First-principles data

SiTeTi (P4/nmm, No. 129)
functional: r2SCAN+D4
formation energy: -0.7 eV atom⁻¹

Li2CaMo2N4 (R-3m)
functional: DFT-r2SCAN
formation energy: -0.9 eV atom⁻¹

BaGaSi (P-6m2)
functional: r2SCAN+rVV10
formation energy: -0.6 eV atom⁻¹

GeHfO6Pb2 (R3, No. 146)
functional: r2SCAN+rVV10
formation energy: -2.2 eV atom⁻¹

Ga2Ni4O17Sr6 (C2, No. 5)
functional: r2SCAN+U
formation energy: -2.1 eV atom⁻¹

CLa3NSn (P4mm, No. 99)
functional: DFT-r2SCAN
formation energy: -0.8 eV atom⁻¹

LaIr2B2C (I4/mmm)
functional: DFT-r2SCAN
formation energy: -0.6 eV atom⁻¹

Be4Cu3Ni2Rh (P4/mmm, No. 123)
functional: DFT-r2SCAN
formation energy: -0.3 eV atom⁻¹

Au5Ca (F-43m, No. 216)
functional: r2SCAN+rVV10
formation energy: -0.4 eV atom⁻¹

Pb2Bi2Te5 (P-3m1)
functional: DFT-r2SCAN
formation energy: -0.3 eV atom⁻¹
measured: formation enthalpy -225 kJ/mol, or -0.259 eV/atom

Ca3Al2Si6 (P-3m1)
functional: DFT-r2SCAN
formation energy: -0.4 eV atom⁻¹

CaO6Sr2Te (I4/m, No. 87)
functional: DFT-r2SCAN
formation energy: -2.6 eV atom⁻¹

La4AlTe3 (Pm-3m)
functional: r2SCAN+rVV10
formation energy: -1.5 eV atom⁻¹

CaPtBe (I41md)
functional: r2SCAN+rVV10
formation energy: -0.7 eV atom⁻¹

Pd2Re3 (P-3m1, No. 164)
functional: BEEF-vdW
formation energy: 0.0 eV atom⁻¹

Tb2Ni2PbSb (P-4m2)
functional: DFT-r2SCAN
formation energy: -0.7 eV atom⁻¹

AlGd2Ru2 (Cmce, No. 64)
functional: DFT-r2SCAN
formation energy: -0.5 eV atom⁻¹